PNO₂F₆ in C2/m (biaxial ε∥ = -2%, (001) plane) was studied in rev-vdW-DF2, where its V/N equals 11.5 Å3/atom.